Relaxed structures from a DFT study of Au on Ge's site at the Lomer edge dislocation in Ge (Fd-3m)

They can include metastable forms and reference structures, such as a clean host or a free molecule. Learned potentials proposed many of the starting structures, and made any amorphous part.

The defect in the dipole's cell (AuGe559, net moment 1 μB), relaxed in r2SCAN:
560
Lattice="19.962 -20.1924 -2.0262 19.9653 20.1924 1.9898 0 0 16.0607" pbc="T T T"
Ge 20.054 -18.035 -0.018
Ge 18.176 -16.55 -0.019
Ge 22.157 -16.588 -0.021
Ge 20.495 -12.266 -0.021
Ge 24.505 -12.263 -0.024
Ge 16.592 -12.21 -0.016
Ge 12.659 -12.092 -0.012
Ge 10.645 -10.77 -0.008
Ge 14.665 -10.768 -0.013
Ge 18.564 -10.789 -0.018
Ge 22.503 -10.812 -0.024
Ge 26.573 -10.838 -0.023
Ge 8.645 -6.779 -0.007
Ge 12.64 -6.776 -0.011
Ge 16.518 -6.608 -0.016
Ge 20.404 -6.474 -0.021
Ge 24.451 -6.416 -0.018
Ge 28.575 -6.312 -0.037
Ge 32.668 -6.303 -0.029
Ge 10.641 -5.479 -0.008
Ge 6.781 -5.271 -0.006
Ge 14.505 -5.266 -0.011
Ge 18.354 -5.051 -0.017
Ge 22.345 -5.005 -0.004
Ge 34.829 -4.957 -0.029
Ge 26.453 -4.942 0.024
Ge 30.62 -4.772 -0.01
Ge 9.392 -1.315 -0.008
Ge 11.882 -1.313 -0.009
Ge 5.637 -0.824 -0.003
Ge 15.635 -0.817 -0.017
Ge 1.611 -0.748 -0.002
Ge 19.66 -0.729 -0.02
Ge 23.648 -0.66 -0.017
Ge 37.503 -0.694 -0.035
Ge 27.8 -0.573 -0.002
Ge 33.405 -0.561 -0.026
Ge 19.691 -19.443 1.99
Ge 22.339 -15.154 1.986
Ge 18.361 -15.132 1.988
Ge 20.399 -13.695 1.986
Ge 24.428 -13.732 1.984
Ge 16.523 -13.583 1.992
Ge 10.643 -9.433 1.999
Ge 14.662 -9.428 1.994
Ge 18.566 -9.392 1.989
Ge 22.507 -9.355 1.982
Ge 26.579 -9.328 1.982
Ge 30.615 -9.335 1.98
Ge 8.63 -8.11 2.002
Ge 12.658 -8.107 1.997
Ge 16.59 -7.979 1.993
Ge 20.494 -7.907 1.984
Ge 24.508 -7.9 1.982
Ge 28.601 -7.819 1.982
Ge 10.637 -4.178 2
Ge 6.867 -3.909 2.002
Ge 14.405 -3.907 1.996
Ge 18.141 -3.634 1.987
Ge 22.121 -3.536 1.98
Ge 34.986 -3.494 1.978
Au 26.132 -3.401 1.989
Ge 30.641 -3.206 1.982
Ge 8.866 -2.603 2
Ge 12.405 -2.603 1.999
Ge 5.193 -2.222 2.005
Ge 16.073 -2.214 1.992
Ge 20.007 -2.14 1.987
Ge 24.044 -2.055 1.971
Ge 37.17 -2.113 1.972
Ge 28.253 -2.046 1.985
Ge 33.018 -1.985 1.977
Ge 8.274 1.972 2.002
Ge 13.005 1.973 1.995
Ge 4.109 2.113 2.005
Ge 17.17 2.117 1.99
Ge 21.177 2.171 1.985
Ge 25.143 2.216 1.985
Ge 36.07 2.218 1.973
Ge 28.836 2.598 1.978
Ge 32.387 2.595 1.98
Ge 10.639 3.242 1.998
Ge 6.304 3.498 2.001
Ge 14.975 3.497 1.995
Ge 19.081 3.612 1.991
Ge 23.071 3.639 1.987
Ge 26.83 3.896 1.984
Ge 34.39 3.901 1.976
Ge 30.614 4.169 1.981
Ge 8.622 7.833 2
Ge 12.672 7.827 1.997
Ge 16.748 7.924 1.994
Ge 20.761 7.918 1.988
Ge 24.664 7.973 1.985
Ge 28.595 8.099 1.983
Ge 10.651 9.337 1.999
Ge 14.682 9.348 1.996
Ge 18.752 9.369 1.992
Ge 22.692 9.393 1.987
Ge 26.59 9.419 1.985
Ge 24.736 13.578 1.985
Ge 16.836 13.739 1.993
Ge 20.864 13.697 1.99
Ge 22.901 15.131 1.989
Ge 18.926 15.157 1.991
Ge 26.471 -4.947 3.932
Ge 20.054 -18.035 3.997
Ge 22.157 -16.588 3.994
Ge 18.177 -16.549 3.996
Ge 20.495 -12.266 3.993
Ge 24.505 -12.263 3.991
Ge 16.592 -12.211 3.999
Ge 12.659 -12.092 4.003
Ge 10.646 -10.77 4.007
Ge 14.665 -10.768 4.002
Ge 18.565 -10.789 3.996
Ge 22.503 -10.812 3.989
Ge 26.574 -10.838 3.987
Ge 8.646 -6.779 4.01
Ge 12.64 -6.777 4.005
Ge 16.518 -6.609 4.001
Ge 20.406 -6.473 3.986
Ge 24.457 -6.41 3.974
Ge 28.582 -6.32 4.008
Ge 32.67 -6.303 3.987
Ge 10.643 -5.479 4.008
Ge 6.782 -5.271 4.01
Ge 14.505 -5.267 4.004
Ge 18.355 -5.051 3.994
Ge 22.349 -5.003 3.969
Ge 34.831 -4.958 3.983
Ge 30.623 -4.775 3.972
Ge 9.393 -1.315 4.007
Ge 11.883 -1.313 4.006
Ge 5.637 -0.824 4.012
Ge 15.636 -0.817 4
Ge 1.611 -0.747 4.014
Ge 19.663 -0.731 3.994
Ge 23.653 -0.667 3.967
Ge 37.503 -0.693 3.98
Ge 27.807 -0.569 3.963
Ge 33.406 -0.56 3.979
Ge 7.864 0.555 4.01
Ge 13.411 0.558 4.003
Ge 3.764 0.695 4.013
Ge 17.511 0.701 3.999
Ge 21.534 0.784 4.006
Ge 25.575 0.805 3.987
Ge 35.627 0.822 3.982
Ge 29.362 1.301 3.979
Ge 31.86 1.299 3.982
Ge 10.643 4.779 4.006
Ge 6.438 4.962 4.009
Ge 14.849 4.959 4.003
Ge 18.905 5.042 3.999
Ge 22.89 5.055 3.994
Ge 26.745 5.26 3.989
Ge 34.478 5.263 3.984
Ge 30.61 5.472 3.987
Ge 8.594 6.314 4.008
Ge 12.694 6.31 4.005
Ge 16.818 6.459 4.002
Ge 20.853 6.491 3.997
Ge 24.732 6.602 3.993
Ge 28.612 6.767 3.99
Ge 32.611 6.768 3.986
Ge 18.755 10.821 4
Ge 22.694 10.789 3.994
Ge 26.591 10.761 3.992
Ge 14.686 10.852 4.004
Ge 24.666 12.207 3.994
Ge 16.756 12.273 4.002
Ge 20.766 12.27 3.997
Ge 12.677 12.37 4.006
Ge 23.089 16.549 3.997
Ge 19.118 16.591 3.999
Ge 21.216 18.036 3.996
Ge 19.688 -19.444 6.005
Ge 22.339 -15.154 6.002
Ge 18.361 -15.132 6.004
Ge 20.398 -13.695 6.001
Ge 24.428 -13.732 5.998
Ge 16.523 -13.583 6.006
Ge 10.643 -9.434 6.015
Ge 14.661 -9.431 6.011
Ge 18.566 -9.393 6.002
Ge 22.506 -9.356 5.993
Ge 26.578 -9.335 5.997
Ge 30.623 -9.346 6.004
Ge 8.631 -8.11 6.018
Ge 12.658 -8.108 6.014
Ge 16.589 -7.98 6.009
Ge 20.495 -7.906 5.995
Ge 24.512 -7.902 5.986
Ge 28.605 -7.841 6.002
Ge 10.641 -4.177 6.014
Ge 6.868 -3.909 6.017
Ge 14.415 -3.905 6.011
Ge 18.167 -3.633 6
Ge 22.156 -3.588 5.989
Ge 26.268 -3.495 5.956
Ge 34.956 -3.494 5.99
Ge 30.611 -3.24 5.984
Ge 8.868 -2.603 6.015
Ge 12.412 -2.602 6.013
Ge 5.192 -2.221 6.02
Ge 16.09 -2.216 6.006
Ge 20.046 -2.147 5.997
Ge 24.069 -2.092 5.968
Ge 37.153 -2.111 5.987
Ge 28.233 -1.964 5.988
Ge 32.981 -1.972 5.989
Ge 8.275 1.972 6.017
Ge 13.006 1.973 6.011
Ge 4.109 2.113 6.021
Ge 17.172 2.116 6.007
Ge 21.175 2.175 6.009
Ge 25.145 2.213 5.992
Ge 36.071 2.219 5.988
Ge 28.837 2.591 5.993
Ge 32.386 2.592 5.989
Ge 10.64 3.243 6.014
Ge 6.304 3.499 6.016
Ge 14.977 3.497 6.012
Ge 19.078 3.616 6.012
Ge 23.072 3.638 6.004
Ge 26.833 3.892 5.993
Ge 34.389 3.9 5.99
Ge 30.613 4.167 5.991
Ge 8.623 7.833 6.015
Ge 12.672 7.827 6.013
Ge 16.748 7.924 6.01
Ge 20.76 7.919 6.004
Ge 24.664 7.975 5.999
Ge 28.595 8.098 5.997
Ge 10.651 9.337 6.015
Ge 14.682 9.349 6.012
Ge 18.752 9.37 6.008
Ge 22.692 9.394 6.002
Ge 26.591 9.42 6.001
Ge 24.737 13.578 6.001
Ge 16.838 13.739 6.011
Ge 20.865 13.697 6.006
Ge 22.902 15.131 6.004
Ge 18.927 15.157 6.006
Ge 20.053 -18.035 8.012
Ge 22.156 -16.589 8.009
Ge 18.175 -16.55 8.011
Ge 20.494 -12.266 8.008
Ge 24.504 -12.266 8.006
Ge 16.592 -12.212 8.014
Ge 12.655 -12.098 8.021
Ge 14.664 -10.772 8.02
Ge 18.564 -10.788 8.011
Ge 22.504 -10.811 8.004
Ge 26.571 -10.842 8.004
Ge 8.645 -6.778 8.024
Ge 12.64 -6.775 8.02
Ge 16.518 -6.607 8.015
Ge 20.398 -6.482 8.004
Ge 24.432 -6.441 7.996
Ge 28.562 -6.308 7.999
Ge 32.661 -6.305 8
Ge 10.642 -5.479 8.022
Ge 6.781 -5.27 8.025
Ge 14.505 -5.266 8.018
Ge 18.355 -5.052 8.009
Ge 22.339 -5.022 8
Ge 26.407 -4.95 7.991
Ge 34.82 -4.956 7.998
Ge 30.61 -4.77 7.997
Ge 9.395 -1.314 8.022
Ge 11.887 -1.314 8.021
Ge 5.637 -0.824 8.027
Ge 15.646 -0.82 8.014
Ge 1.608 -0.748 8.029
Ge 19.679 -0.745 8.008
Ge 23.72 -0.694 7.993
Ge 37.499 -0.693 7.995
Ge 27.824 -0.554 8.001
Ge 33.395 -0.558 7.997
Ge 7.864 0.555 8.025
Ge 13.417 0.555 8.018
Ge 3.763 0.694 8.028
Ge 17.523 0.696 8.012
Ge 21.563 0.754 8.004
Ge 25.597 0.824 8.004
Ge 35.622 0.822 7.996
Ge 29.367 1.307 8.001
Ge 31.861 1.309 8.001
Ge 10.643 4.779 8.022
Ge 6.437 4.961 8.025
Ge 14.85 4.959 8.019
Ge 18.905 5.044 8.017
Ge 22.891 5.057 8.008
Ge 26.745 5.257 8.002
Ge 34.477 5.263 7.998
Ge 30.611 5.469 8
Ge 8.594 6.313 8.022
Ge 12.694 6.31 8.021
Ge 16.817 6.461 8.02
Ge 20.853 6.492 8.013
Ge 24.734 6.602 8.007
Ge 28.613 6.764 8.004
Ge 32.611 6.767 8
Ge 18.756 10.822 8.016
Ge 22.695 10.789 8.01
Ge 26.592 10.76 8.008
Ge 14.686 10.852 8.02
Ge 24.667 12.206 8.009
Ge 16.757 12.272 8.017
Ge 20.767 12.269 8.013
Ge 12.677 12.368 8.019
Ge 23.085 16.549 8.011
Ge 19.106 16.592 8.014
Ge 21.209 18.037 8.011
Ge 19.688 -19.444 10.02
Ge 22.338 -15.154 10.017
Ge 18.36 -15.132 10.018
Ge 20.398 -13.695 10.016
Ge 24.427 -13.734 10.014
Ge 16.523 -13.582 10.023
Ge 10.643 -9.433 10.03
Ge 14.661 -9.427 10.024
Ge 18.564 -9.393 10.019
Ge 22.503 -9.358 10.011
Ge 26.574 -9.337 10.012
Ge 30.611 -9.334 10.011
Ge 8.63 -8.11 10.032
Ge 12.656 -8.107 10.027
Ge 16.588 -7.979 10.023
Ge 20.491 -7.909 10.015
Ge 24.506 -7.909 10.01
Ge 28.586 -7.821 10.012
Ge 10.642 -4.177 10.03
Ge 6.868 -3.908 10.032
Ge 14.417 -3.905 10.026
Ge 18.169 -3.636 10.018
Ge 22.154 -3.595 10.012
Ge 26.267 -3.487 10.007
Ge 34.953 -3.495 10.007
Ge 30.61 -3.24 10.011
Ge 8.869 -2.602 10.03
Ge 12.413 -2.602 10.029
Ge 5.192 -2.222 10.035
Ge 16.093 -2.217 10.022
Ge 20.048 -2.15 10.018
Ge 24.068 -2.102 10.01
Ge 37.151 -2.111 10.003
Ge 28.236 -1.966 10.012
Ge 32.98 -1.971 10.007
Ge 8.275 1.971 10.032
Ge 13.01 1.971 10.025
Ge 4.108 2.113 10.036
Ge 17.179 2.111 10.02
Ge 21.197 2.156 10.014
Ge 25.149 2.217 10.012
Ge 36.068 2.219 10.003
Ge 28.84 2.598 10.006
Ge 32.387 2.597 10.01
Ge 10.642 3.241 10.029
Ge 6.304 3.498 10.032
Ge 14.982 3.494 10.025
Ge 19.092 3.604 10.02
Ge 23.078 3.64 10.018
Ge 26.836 3.897 10.013
Ge 34.39 3.903 10.007
Ge 30.614 4.171 10.012
Ge 8.623 7.831 10.031
Ge 12.674 7.824 10.032
Ge 16.746 7.927 10.025
Ge 20.761 7.919 10.019
Ge 24.666 7.973 10.015
Ge 28.595 8.094 10.013
Ge 10.653 9.331 10.034
Ge 14.68 9.349 10.027
Ge 18.752 9.37 10.023
Ge 22.693 9.393 10.018
Ge 26.592 9.418 10.017
Ge 30.61 9.42 10.013
Ge 24.736 13.579 10.016
Ge 16.831 13.74 10.025
Ge 20.862 13.698 10.021
Ge 22.9 15.131 10.019
Ge 18.922 15.157 10.021
Ge 20.053 -18.035 12.027
Ge 22.156 -16.589 12.024
Ge 18.176 -16.549 12.027
Ge 20.493 -12.266 12.024
Ge 24.504 -12.265 12.022
Ge 16.593 -12.209 12.03
Ge 12.658 -12.092 12.035
Ge 10.644 -10.77 12.038
Ge 14.664 -10.768 12.032
Ge 18.565 -10.787 12.028
Ge 22.503 -10.813 12.021
Ge 26.571 -10.841 12.022
Ge 8.645 -6.778 12.039
Ge 12.64 -6.775 12.034
Ge 16.518 -6.607 12.03
Ge 20.398 -6.483 12.024
Ge 24.432 -6.441 12.021
Ge 28.562 -6.306 12.025
Ge 32.661 -6.304 12.019
Ge 10.642 -5.479 12.037
Ge 6.781 -5.271 12.039
Ge 14.505 -5.267 12.034
Ge 18.355 -5.052 12.028
Ge 22.338 -5.022 12.026
Ge 34.82 -4.956 12.016
Ge 26.406 -4.95 12.027
Ge 30.609 -4.769 12.024
Ge 9.395 -1.314 12.037
Ge 11.887 -1.314 12.037
Ge 5.637 -0.824 12.042
Ge 15.645 -0.82 12.029
Ge 1.608 -0.748 12.044
Ge 19.678 -0.745 12.027
Ge 23.718 -0.693 12.024
Ge 37.498 -0.693 12.01
Ge 27.821 -0.553 12.022
Ge 33.394 -0.558 12.016
Ge 7.864 0.555 12.04
Ge 13.417 0.555 12.033
Ge 3.762 0.694 12.044
Ge 17.522 0.696 12.029
Ge 21.561 0.755 12.025
Ge 25.595 0.824 12.024
Ge 35.622 0.822 12.011
Ge 29.366 1.307 12.014
Ge 31.861 1.309 12.018
Ge 10.643 4.777 12.036
Ge 6.437 4.96 12.039
Ge 14.852 4.955 12.032
Ge 18.905 5.042 12.022
Ge 22.89 5.056 12.023
Ge 26.745 5.256 12.022
Ge 34.478 5.263 12.016
Ge 30.608 5.465 12.023
Ge 8.593 6.311 12.038
Ge 12.697 6.303 12.035
Ge 16.818 6.459 12.029
Ge 20.853 6.491 12.027
Ge 24.734 6.601 12.025
Ge 28.613 6.764 12.025
Ge 32.61 6.765 12.022
Ge 18.754 10.822 12.03
Ge 22.694 10.789 12.025
Ge 26.591 10.76 12.023
Ge 14.682 10.852 12.034
Ge 24.666 12.207 12.023
Ge 16.753 12.273 12.032
Ge 20.765 12.27 12.027
Ge 12.671 12.371 12.036
Ge 23.084 16.549 12.027
Ge 19.104 16.591 12.029
Ge 21.208 18.036 12.026
Ge 19.69 -19.444 14.035
Ge 22.339 -15.154 14.032
Ge 18.361 -15.131 14.034
Ge 20.398 -13.695 14.032
Ge 24.428 -13.732 14.03
Ge 16.523 -13.582 14.037
Ge 10.644 -9.432 14.044
Ge 14.662 -9.427 14.039
Ge 18.566 -9.392 14.036
Ge 22.505 -9.358 14.03
Ge 26.577 -9.334 14.029
Ge 30.621 -9.343 14.02
Ge 8.63 -8.11 14.047
Ge 12.657 -8.107 14.042
Ge 16.589 -7.979 14.038
Ge 20.494 -7.907 14.035
Ge 24.508 -7.905 14.033
Ge 28.602 -7.834 14.026
Ge 10.641 -4.177 14.045
Ge 6.868 -3.909 14.047
Ge 14.415 -3.905 14.041
Ge 18.167 -3.633 14.034
Ge 22.155 -3.589 14.034
Ge 34.956 -3.494 14.024
Ge 30.611 -3.239 14.037
Ge 8.868 -2.603 14.044
Ge 12.412 -2.602 14.045
Ge 5.192 -2.222 14.05
Ge 16.09 -2.216 14.038
Ge 20.046 -2.145 14.04
Ge 37.153 -2.112 14.018
Ge 28.232 -1.963 14.037
Ge 32.981 -1.972 14.026
Ge 8.274 1.971 14.048
Ge 13.006 1.972 14.04
Ge 17.171 2.116 14.034
Ge 21.174 2.176 14.019
Ge 25.143 2.213 14.033
Ge 36.07 2.219 14.019
Ge 28.836 2.587 14.022
Ge 32.387 2.59 14.031
Ge 10.64 3.241 14.043
Ge 6.303 3.498 14.047
Ge 14.977 3.496 14.04
Ge 19.078 3.615 14.029
Ge 23.073 3.639 14.032
Ge 26.836 3.891 14.035
Ge 34.389 3.9 14.024
Ge 30.613 4.164 14.036
Ge 8.622 7.831 14.045
Ge 12.673 7.823 14.039
Ge 16.748 7.923 14.038
Ge 20.761 7.918 14.034
Ge 24.665 7.974 14.031
Ge 28.595 8.098 14.03
Ge 10.652 9.332 14.041
Ge 14.681 9.347 14.041
Ge 18.752 9.369 14.037
Ge 22.692 9.393 14.032
Ge 26.59 9.419 14.031
Ge 24.736 13.578 14.031
Ge 16.831 13.74 14.04
Ge 20.862 13.697 14.036
Ge 22.9 15.131 14.034
Ge 18.922 15.157 14.037
Ge 26.265 -3.491 14.056
Ge 24.067 -2.09 14.051
Ge 4.108 2.113 14.051
Ge 13.411 0.557 16.047
Ge 17.508 0.701 16.042
Ge 21.532 0.786 16.023
Ge 25.573 0.807 16.045
Ge 35.626 0.821 16.026
Ge 29.358 1.298 16.04
Ge 31.859 1.298 16.039
Ge 14.848 4.958 16.047
Ge 18.905 5.041 16.042
Ge 22.89 5.055 16.039
Ge 26.745 5.259 16.037
Ge 34.478 5.264 16.03
Ge 30.61 5.473 16.036
Ge 12.694 6.309 16.05
Ge 16.818 6.459 16.046
Ge 20.853 6.491 16.042
Ge 24.732 6.601 16.038
Ge 28.611 6.767 16.038
Ge 32.611 6.769 16.032
Ge 18.755 10.82 16.045
Ge 22.694 10.788 16.039
Ge 26.591 10.76 16.038
Ge 14.686 10.85 16.048
Ge 24.666 12.207 16.038
Ge 16.756 12.272 16.047
Ge 20.766 12.269 16.042
Ge 23.085 16.549 16.042
Ge 19.106 16.591 16.045
Ge 21.209 18.036 16.041
Ge 7.864 0.555 16.055
Ge 3.764 0.694 16.059
Ge 10.642 4.778 16.051
Ge 6.437 4.961 16.054
Ge 8.593 6.313 16.053
Ge 12.676 12.369 16.053
